DFT results

r2SCAN+rVV10 shifted to the HSE06 gap run on C10H10CdCl4N2 (space group C2/c, #15) finished: refractive index extrapolated to infinite wavelength = 1.87, ε∞ = 3.50, n at 589 nm = 1.94, long-wavelength Δn = 0.319, birefringence value (Δn) at λ = 589 nm = 0.364, V-number = 14
r2SCAN+rVV10 run on KPtCl6 (space group C2/c, #15) finished: resistivity–mean free path product along the worst axis = 130 ×10⁻¹⁶ Ω m², spin polarization of the current = -42 %
r2SCAN+rVV10 run on La2GeS5 (space group P21/c, #14) finished: energy separation ΔE to the next valence band = 0.14 eV
r2SCAN run on Y8P4S3 (space group C2/m) finished: color coordinate L* = 52, a* value = 6, yellowness (b*) = -8, C* (CIELAB color) = 10
r2SCAN run on La4Ti3O12 (space group R-3, #148) finished: average QTAIM charge of La = 2.17 e, average QTAIM charge of Ti = 2.30 e, average QTAIM charge of O = -1.30 e
r2SCAN+rVV10 run on Pb2IBrF2 (space group P4mm, #99) finished: modulus of the bromine nuclear quadrupole coupling e²Qq/h = 83.9 MHz, highest ν_NQR(Br) = 41.9 MHz, F-site Vzz = -0.49 ×10²¹ V/m², EFG asymmetry (F) = 0.02
r2SCAN run on Zr2ZnIn (space group P4/mmm, #123) finished: modulus of the zinc nuclear quadrupole coupling e²Qq/h = 12.0 MHz, highest ν_NQR(Zn) = 3.60 MHz, In-site Vzz = -13.7 ×10²¹ V/m², EFG asymmetry (In) = 0.00, modulus of the indium nuclear quadrupole coupling e²Qq/h = 255 MHz, highest ν_NQR(In) = 42.5 MHz
r2SCAN run on Ru2NbSn (space group I4/mmm, #139) finished: abs. cross section per particle volume (small sphere in water, 400–700 nm) = 5.6 μm²/μm³, abs. cross section per particle volume (small sphere in water, 700–1350 nm) = 3.2 μm²/μm³
r2SCAN run on TaNbV2Ni2 (space group Amm2, #38) finished: average volume per atom = 13.8 Å³ per atom
r2SCAN run on Ca2Ag6P5 (space group I4/mmm, #139) finished: resistivity–mean free path product along the worst axis = 44.4 ×10⁻¹⁶ Ω m²
r2SCAN run on Sc3P2S (space group Immm) finished: stiffness coefficient c11 = 197 GPa, stiffness coefficient c12 = 37.1 GPa, stiffness coefficient c13 = 75.5 GPa, stiffness coefficient c22 = 242 GPa, stiffness coefficient c23 = 36.4 GPa, stiffness coefficient c33 = 196 GPa
r2SCAN run on La2MgZn4Al3 (space group P-4m2, #115) finished: shortest Zn–Al distance = 2.50 Å, shortest Mg–Zn distance = 2.66 Å, shortest La–Al distance = 3.31 Å
r2SCAN run on Ba2Cu4GeSb3 (space group P-4m2) finished: shear modulus G = 31.4 GPa, Young's modulus E = 81.0 GPa, Poisson coefficient = 0.29, ρ_calc = 7.08 g/cm3, bulk modulus −V(∂P/∂V) = 64.5 GPa, Ranganathan–Ostoja-Starzewski anisotropy index = 0.13
r2SCAN run on fransoletite (Ca3Be2(HPO4)2(PO4)2·4H2O) finished: energy separation ΔE to the next valence band = 0.00 eV
r2SCAN run on YScPt2Ga4 (space group Amm2, #38) finished: Y-site Vzz = -6.26 ×10²¹ V/m², EFG asymmetry (Y) = 0.93, Sc-site Vzz = -2.51 ×10²¹ V/m², EFG asymmetry (Sc) = 0.88, modulus of the scandium nuclear quadrupole coupling e²Qq/h = 13.4 MHz, highest ν_NQR(Sc) = 2.63 MHz
r2SCAN run on SrLa3Ga2 (space group Pmc21) finished: occupation n_4p per Ga atom = 2.4, barycentre of the filled part of the Ga 4p band referenced to the Fermi energy = -1.22 eV
HSE06 run on C17H11LaO11 (space group P-1) finished: theoretical minimum vertical gap between the valence and conduction bands = 4.10 eV, theoretical E_gap with SO coupling = 4.08 eV
r2SCAN run on Ir3Sn2Ge2 (space group C2/m, #12) finished: color coordinate L* = 76, a* value = -2, yellowness (b*) = 3, C* (CIELAB color) = 4
r2SCAN run on SrLa2Zn9 (space group R-3m, #166) finished: unscreened free-carrier plasma energy ħω_p = 4.35 eV, lowest plasmon excitation energy = 11.70 eV, quasi-static Q_LSPR (−ε1/ε2) at 633 nm = 0.40, solar absorptance at zero transmittance = 31 %, T_lum (film thickness 10 nm) = 21 %, energy width ΔE of the hyperbolic window = 0.00 eV
r2SCAN run on Fe2Pd3Pt2 (space group C2/m, #12) finished: average QTAIM charge of Fe = 0.89 e, average QTAIM charge of Pd = -0.17 e, average QTAIM charge of Pt = -0.64 e
r2SCAN+U run on Ba2BiCoO6 (space group I4/mmm, #139) finished: modulus of the bismuth nuclear quadrupole coupling e²Qq/h = 281 MHz, highest ν_NQR(Bi) = 46.9 MHz, Co-site Vzz = 9.84 ×10²¹ V/m², EFG asymmetry (Co) = 0.00, modulus of the cobalt nuclear quadrupole coupling e²Qq/h = 100 MHz, highest ν_NQR(Co) = 21.4 MHz
r2SCAN run on Sr2Tc2Si2C (space group C2/m, #12) finished: Bader volume averaged over Sr sites = 18.9 Å³, Bader volume averaged over Tc sites = 20.8 Å³, Bader volume averaged over Si sites = 24.0 Å³, Bader volume averaged over C sites = 15.4 Å³
r2SCAN run on Hf4FeCo (space group I422, #97) (remark: metallic, and in good metals electrons carry most of the heat) finished: Pugh's ratio B/G = 3.23, compressional wave velocity = 3.78 km/s, transverse sound velocity = 1.77 km/s, mean sound speed = 1.99 km/s, θ_Debye = 226 K, minimal lattice thermal conductivity (k_min) = 0.59 W/m·K
r2SCAN run on TiMnSn (space group P63/mmc, #194) finished: Ti-site Vzz = -1.66 ×10²¹ V/m², EFG asymmetry (Ti) = 0.00, modulus of the titanium nuclear quadrupole coupling e²Qq/h = 9.91 MHz, highest ν_NQR(Ti) = 2.12 MHz, Mn-site Vzz = 3.01 ×10²¹ V/m², EFG asymmetry (Mn) = 0.00
r2SCAN run on RbAu4In2 (space group I4/mcm) finished: dNN(Au–Au) = 2.76 Å, shortest Au–In distance = 2.80 Å, shortest Rb–Au distance = 3.46 Å
r2SCAN+rVV10 run on K3AgSn3Se8 (space group P4/nbm, #125) finished: Bader volume averaged over K sites = 20.7 Å³, Bader volume averaged over Ag sites = 23.2 Å³, Bader volume averaged over Sn sites = 20.0 Å³, Bader volume averaged over Se sites = 35.8 Å³
r2SCAN + SOC run on LaAgOSe (space group P4/nmm, #129) finished: VB spin splitting = 0.00 meV, coefficient α of the SOC-induced valence-band spin splitting = 0.00 eV Å, CB spin splitting = 0.00 meV, conduction-band spin-splitting coefficient α = 0.00 eV Å
r2SCAN run on Sc4Rh2AuIn (space group R-3m, #166) finished: ε2 at 3 eV excluding the intraband (Drude) term = 11, ε2 at 5 eV excluding the intraband (Drude) term = 9.8
r2SCAN run on Zr5AlSn3 (space group P63/mcm, #193) finished: abs. cross section per particle volume (small sphere in water, 400–700 nm) = 15 μm²/μm³, abs. cross section per particle volume (small sphere in water, 700–1350 nm) = 5.4 μm²/μm³
r2SCAN+rVV10 run on Sc(NH3)2Br3 (space group P-1, #2) finished: Bader volume averaged over Sc sites = 9.9 Å³, Bader volume averaged over N sites = 16.3 Å³, Bader volume averaged over H sites = 3.9 Å³, Bader volume averaged over Br sites = 38.1 Å³
r2SCAN run on Rh2CuSn (space group P4/mmm, #123) finished: color coordinate L* = 77, a* value = 1, yellowness (b*) = 0.00, C* (CIELAB color) = 1
r2SCAN run on Gd(OH)Se (space group P21/m, #11) finished: Gd-site Vzz = 9.02 ×10²¹ V/m², EFG asymmetry (Gd) = 0.26, modulus of the gadolinium nuclear quadrupole coupling e²Qq/h = 277 MHz, highest ν_NQR(Gd) = 140 MHz, O-site Vzz = 11.0 ×10²¹ V/m², EFG asymmetry (O) = 0.03